DFT results

a shorted capacitor of polar (Pca21) Hf0.5Zr0.5O2 (001) between Ti-ended TiN(111) electrodes, 8 cation planes thick, ordered alloy, at -2% biaxial strain, rock-salt TiN strained to fit the film, abrupt single-domain model, polarization counted from cubic fluorite, at the interface that the polarization points away from by r²SCAN+rVV10 (remark: not checked against measurements) -> areal density of contacts from the film's Zr to the electrode's Ti 13.1 per nm², shortest length of contacts from the film's Zr to the electrode's Ti 2.99 Å, mean length of contacts from the film's Zr to the electrode's Ti 3.40 Å